crystal, space group, case, functional, remark, result
"antipolar orthorhombic (Pbca) HfO2 with La on 12.5% of the cation sites and compensating vacancies on 3.12% of the O sites, with the dopants clustered on neighbouring sites", -, Hf28La4O62 cell at its equilibrium lattice parameters, HSE06 on r²SCAN+rVV10 geometries, not checked against measurements; the polar phase is strongly distorted, highest filled level relative to the polar Pca21 phase's (aligned at the anions) 0.09 eV; lowest empty level relative to the polar Pca21 phase's (aligned at the anions) -0.17 eV
decomposition of SiH4* to SiH3* + H* on Co/Si-terminated CoSi(100) preloaded with 1.9 (Cp)/nm², -, lateral cell area: 1.56 nm², rev-vdW-DF2, not checked against measurements, reaction energy (each species adsorbed separately) -0.39 eV
the aqueous cleavage of the Hf-O bond of Hf(OH)3-OY(OH)2(H2O) (a cluster model of doped or mixed HfO2) by HCl, -, "3 further explicit waters, etchant at 1 mol/L, its parts already together, a path on which the metal first binds the new group", r²SCAN-D4/SMD//B3LYP-D4, "this method missed its lab check; the change with temperature is unreliable; the metal has fewer neighbors than in many solids, so may react far more easily than its film; the metal may hold too few waters; ωB97M-V's barriers on metals are below measured ones; forms with a further bridge, which can be much lower, were left out", "log10 of the Eyring rate per bond in s⁻¹ (80 °C, 1 mol/L of preassociated etchant) 4.4"
zinc-blende InP, F-43m, "C on P's site next to P on In's site, charge +1, C3v symmetry", PBEsol at r²SCAN's lattice, further local modes may be missing, "bond length C-P (at the defect, 64-site cell, one k-point) 1.799 Å"
Mo, "Im-3m, cubic", "solute Ge on the (110) surface, substitutional Ge on a top-layer Mo site at the step foot of unreconstructed vicinal (5 4 -1), 11.5 Å wide terraces, one Ge every 8.1 Å along the [1-11] step direction", PBEsol, -, height above the unrelaxed step edge -1.93 Å; offset from the unrelaxed step edge towards the lower terrace 1.53 Å; shortest Ge-Mo distance 2.66 Å
reaction EtCpH* → (EtCp)* + H* on Al-terminated NiAl(100), -, EtCpH: 1-ethylcyclopentadiene, harmonic transition-state theory on RPBE//rev-vdW-DF2, -, "log10 of the forward rate constant in s⁻¹ (200 °C) 6.3; log10 of the forward rate constant in s⁻¹ (300 °C) 7.7; log10 of the forward rate constant in s⁻¹ (400 °C) 8.7; log10 of the backward rate constant in s⁻¹ (300 °C, per site at unit coverages) 3.6; log10 of the reaction probability per collision from the gas (300 °C) -0.4"
cubic Y2O3, "Ia-3, cubic", "Sc on the Y site (ScY), +1 charge state, spin-1/2, at the Y site with 6 O neighbors at an average distance of 2.28 Å, near-C1 symmetry", DD-PBE0 on HSE06 geometries, -, net spin on all the O atoms 1.03 electrons; net spin on all the Sc atoms -0.01 electrons; net spin on all the Y atoms -0.02 electrons
S diffusion along the coincidence interface of Cu(111) with bcc Ta(110), -, "14:10 coincidence cell, rotation angle 10.2°, Ta strained by 3.1% and -2.7%", PBEsol, the same calculation in r2SCAN missed its lab check; an idealized interface, "activation energy including any defect formation (along [-101]) 1.92 eV; activation energy including any defect formation (along [1-21]) 1.92 eV; activation energy in the easiest direction minus the bulk's 0.31 eV; activation energy in the easiest direction minus the bulk's, plus the segregation energy -1.17 eV"
otherwise adsorbate-free Si(001)-(2×1) capped by one monolayer of Ge, -, "reaction SiHCl2* → SiCl2* + H* (decomposition of an adsorbed fragment; the group's H moves to a surface Ge atom that is two bonds from its site) at the two atoms of one dimer (Ge-SiHCl2 and Ge-H), lateral cell area of 2.36 nm²", rev-vdW-DF2//r²SCAN+rVV10, r2SCAN+rVV10 missed its lab check on barriers; a bare dimer is flat rather than buckled in some state; a lower path may exist; a spin crossing wasn't calculated; its electronic state is in doubt; the reference surface relaxed to a lower form, activation barrier 1.36 eV; reverse barrier 0.42 eV
amorphous InGaZnO4 of low density (5.53 g/cm³), -, "O atom (bonded to 2 In, 1 Ga and 1 Zn; 3.81 Å from the defect) at an O vacancy with one H 3.2 Å away (charge -1; as H on metal; the missing O was bonded to 3 In and 1 Ga; the metals nearest to the vacant site are Zn at 1.4 Å, In at 1.8 Å, In at 2.3 Å, Ga at 3.0 Å and Ga at 3.5 Å)", r2SCAN, "not checked against measurements; a learned potential made the glass; metals trap two of the electrons, and in HSE06 such forms are almost never as stable as charge +1; includes a lasting rearrangement of the glass; without the cell's charged background, about 0.2 eV higher per unit of positive charge; with the core hole its sign may differ", initial-state O 1s binding-energy shift (relative to its element's mean in the defect-free film) 0.36 eV; initial-state O 1s binding-energy shift (relative to the same atom without the defect) 0.14 eV
"amorphous multicomponent oxide with In, Ga and Zn cations in a mole ratio of 5:1:6", -, "O atom (neighbours Zn at 2.00 Å (which has 4 O), Zn at 2.03 Å (4 O), In at 2.18 Å (6 O), In at 2.40 Å (6 O)), quenched sample no. 6, free of defects, convolved with a 1 eV broadening function, energies calibrated on the observed peak of ZnO", r²SCAN with half a core hole, such values missed their lab check; a learned potential made the glass, onset of the O K-edge absorption (where the cross-section reaches 0.25 Mb) 531.42 eV; centroid of the O K-edge absorption (over 528 to 548 eV) 538.16 eV; peak energy of the O K-edge absorption (1st of 3 peaks) 533.6 eV; peak energy of the O K-edge absorption (2nd of 3 peaks) 537.1 eV; peak energy of the O K-edge absorption (3rd of 3 peaks) 544.9 eV
the aqueous cleavage of the Si-O bond of Si(OH)3-OB(OH)2 (a cluster model of borosilicate glass) by HF with H3PO4, -, "3 further explicit waters, etchant at 1 mol/L, its parts already together, associative path", B3LYP-D4/C-PCM, this method missed its lab check, Gibbs energy rise at 25 °C (between the two points that set ωB97M-V's barrier) 55.5 kJ/mol
a Si vacancy near the interface of SiO2 on the polar faces of 4H-SiC (model 4), -, "1.3 Å into the 4H-SiC from interface 2, the C face, (000-1), of 4H-SiC against SiO2, at a site bonded to 4 C", HISS, one site in one model; a metastable level in HSE06; the defect moves or rebonds away from this site; includes a wider rearrangement of the stack; its rebonding leaves an atom further out short of a bond; not converged with the cell's size; the same calculation in HSE06 missed its lab check, transition level above valence band of 4H-SiC (+1/0) 3.00 eV
interstitial H near the interface of Al2O3 on As-terminated GaAs(001), -, "1.0 Å into the GaAs from interface 2, the lower As-terminated (001) face of GaAs against Al2O3, bonded to 1 As at charge +1, bonded to 1 As at charge -1", HSE06, one site in one model; this method missed its lab check; includes rebonding, mass-weighted displacement ΔQ between the charge states (+1/-1) 10.7 amu^½ Å
protonolysis reaction WO2Cl2(g) + HBr(g) → WO2BrCl(g) + HCl(g), -, -, ωB97M-V//ωB97X-D3(BJ), this method missed its lab check on transition metals' reaction enthalpies, reaction enthalpy at 298 K -1.3 kJ/mol; Gibbs energy of reaction at 100 °C and 1 bar -3.0 kJ/mol; Gibbs energy of reaction at 200 °C and 1 bar -3.4 kJ/mol; Gibbs energy of reaction at 300 °C and 1 bar -3.7 kJ/mol; Gibbs energy of reaction at 400 °C and 1 bar -4.1 kJ/mol
otherwise H-covered Si(111), -, "band of the Si-B stretch of BH2 bonded to Si (one mode per cell) at the reacting site after the step BH3(g) → BH2* + H* (at two neighbouring top atoms (bare Si and bare Si)), 1.2 nm² cell", r²SCAN+rVV10, not checked against measurements; the product may have lower forms, "infrared intensity (per cell, field normal to the surface) 2.0 km/mol"
Ga7AlAs8, F-43m, "Rh on Ga's site, an ordered alloy, on the 4a site with 4 As neighbours at a mean 2.46 Å, with the pure elements as reservoirs", r²SCAN with HSE06 band edges, not checked against measurements, formation energy with Fermi level in mid gap 2.00 eV; most stable charge with Fermi level in mid gap 0.00 e
2H-MoSe2, -, interstitial Au atom (Au_i), G0W0 from r²SCAN + r²SCAN+rVV10 relaxation energies, "a lower state may be missing; spin-orbit coupling matters here, and is left out; less sure for a partly filled d or f shell; not converged with the cell's size; not checked against measurements", transition level above valence band (+1/0) 1.02 eV
monoclinic HfO2, "P21/c, monoclinic", "Ti-Mg pair (TiHf–MgHf), net spin moment: 0 μB for charge 0, 1 μB for charge -1, metastable defect configuration for charge -1", r2SCAN, one charge is never the lowest (negative U); one vibration describes it poorly; from an extrapolated curve; such values missed their lab check, "Huang Rhys factor (charge 0, from the geometry of charge -1) 30"
lone Si ad-atom on Rh(111), -, -, r²SCAN+rVV10, this method missed its lab check on barriers; the slab's magnetism may be an artefact, hopping diffusion barrier in the easiest direction 0.341 eV
isolated Mn adatom on Cu(110) under 3% biaxial compressive strain, -, -, transition-state theory on PBEsol with r²SCAN+rVV10's prefactor, "not checked against measurements; the prefactor is assumed, and may be tenfold off; only a scale, as the barrier is under 3 kT", rate per path of exchange with a surface atom (400 °C) 1.6e+11 s⁻¹
V_O with added N near the a-ZrO2/a-Al2O3 interface, -, "d_int = 0.1 Å (in a-Al2O3, from interface #1)", TASK, one site in one model; a metastable level in HSE06; the glass itself may hold the carrier; the same calculation in HSE06 missed its lab check, transition level above valence band of amorphous ZrO2 (+3/+2) 0.55 eV
the reactant complex of the gas-phase protolysis Al(CH3CH(CH3)O)(CH3)2 + PH3 → Al(CH3)2(PH2) + CH3CH(CH3)OH, -, singlet, ωB97M-V//ωB97X-D3(BJ), not checked against measurements, enthalpy at 298 K relative to the separated reactants -32.8 kJ/mol
GaN(0001) covered by 3/4 ML NH2 + 1/4 ML NH3 at Ga atop sites, -, "band of the torsion of NH2 bonded to Ga (mixed with the Ga-N stretch of NH2 bonded to Ga; the 2nd highest in wavenumber of 4 such; one mode per cell), A_cell = 1.0 nm²", r²SCAN+rVV10, not checked against measurements; the slab has an unscreened polarization field, "infrared intensity (per cell, field normal to the surface) 0.1 km/mol"
"hydroxylated α-Al2O3(0001), with 15.3 bridging OH per nm²", -, "band of the antisymmetric C-H stretch of CH3 bonded to C (mixed with the C-H stretch of CH2 bonded to two C; 2 modes per cell) at the reacting site after the step O-H* + Si(nPr)Cl3 → O-Si(nPr)Cl2* + HCl, 1.4 nm² cell", rev-vdW-DF2, the product may have lower forms, mean length of the stretching bonds 1.104 Å
amorphous In-Zn oxide (In:Zn = 1:2), -, "O atom (bonded to 3 In and 1 Zn; 3.41 Å from the defect) at an O vacancy (charge 0; the missing O was bonded to 4 Zn; nearest metals Zn at 1.6 Å, Zn at 1.7 Å, Zn at 1.8 Å, Zn at 2.4 Å and Zn at 3.4 Å)", r2SCAN, such values missed their lab check; a learned potential made the glass, quadrupole coupling C_Q of ¹⁷O -1.75 MHz; field-gradient asymmetry η 0.78
monoclinic (P21/c) HfO2 with Nd on 6.25% of the cation sites and compensating vacancies on 1.56% of the O sites, -, "clamped to the polar phase's (111) plane at +2% biaxial strain, in its own lowest orientation, one quasi-random Hf30Nd2O63 cell", PBEsol, not checked against measurements, energy relative to the polar Pca21 film -10.6 meV per formula unit
"fluorinated monoclinic HfO2(-111), with 18.3 F per nm²", -, "reaction Hf* + 4 F* + 3 SiCl4(g) → Hf vacancy + HfFCl3(g) + 3 SiFCl3(g) at a top Hf atom (originally bonded to 6 F; already out on the surface, 6.3 Å from its lattice site), in a rebuilt form of the surface, 1.31 nm² cell", r²SCAN+rVV10, "this method missed its lab check on which materials etch; the surface has many rebuilt forms, and lower ones may exist; the surface is metastable, as it has a lower form", overall reaction energy per atom removed 1.53 eV
Ru in place of one Ti atom 1.0 Å below the Si-terminated C49-TiSi2(021) surface, -, axes a < c < b, rev-vdW-DF2, the real surface would probably be partly covered by its own adatoms, height of Ru above the clean surface's top atoms -1.41 Å; displacement of Ru from the lattice site 0.39 Å; distance from Ru to the nearest Si 2.37 Å; Bader charge of Ru -0.80 e; largest displacement of a host atom 0.36 Å
"amorphous multicomponent oxide with In, Ga and Zn cations in a mole ratio of 2:3:1", -, "11 O atoms (those within 4 Å of the defect) at an O vacancy holding one H (charge -1; as H on metal; the missing O was bonded to 3 In and 1 Ga; nearest metals Ga at 2.0 Å, In at 2.3 Å, In at 2.3 Å, In at 2.4 Å and Ga at 2.8 Å)", r2SCAN, "not checked against measurements; a learned potential made the glass; it may ionize in a larger cell; metals trap two of the electrons, and in HSE06 such forms are almost never as stable as charge +1; includes a lasting rearrangement of the glass; without the cell's charged background, about 0.2 eV higher per unit of positive charge", mean initial-state O 1s binding-energy shift (relative to the same atoms without the defect) -0.18 eV
sulfur segregated at the W(001)∥TiN(001) coincidence interface, -, "interfacial solute density of one atom per 0.80 nm², 8:9 surface cells in coincidence at 45°, TiN side strained by -0.2% and -0.2%", r2SCAN, "not checked against measurements; an idealized interface, with no sites tried inside the TiN", segregation energy from a substitutional site in bulk W (negative if bound) (most stable site) -4.03 eV
clean InN (10-10), -, "reaction NH3(g) → NH2* + H* (dissociative adsorption; NH2 goes to the In atom and H to the N atom) at two top atoms that face each other across a trough (bare In and bare N), lateral cell area of 1.61 nm²", RPBE//r²SCAN+rVV10, not checked against measurements, adsorption energy before reaction (negative if bound) -0.90 eV; reaction energy (from the separated reactants to the product) -1.11 eV